DFT results

| formula | system | theory | Wiberg bond order between the central Si and the leaving C | intrinsic atomic orbital (IAO) charge on the Si center [e] | IAO partial charge of the leaving carbon atom [e] | Wiberg bond order of the Si–O bond being formed |
|---|---|---|---|---|---|---|
| first transition state in the aqueous oxidation of the Si-C bond of Si(OSiH3)(OH)2-CH3 (a cluster model of a low-k organosilicate) by H2SO5 | 3 further explicit waters, etchant at 1 mol/L, its parts already together, multistep oxidation; at this point: Si-O forms and H transfer | ωB97M-V/SMD//B3LYP-D4 | 0.80 | 1.80 | -0.92 | 0.33 |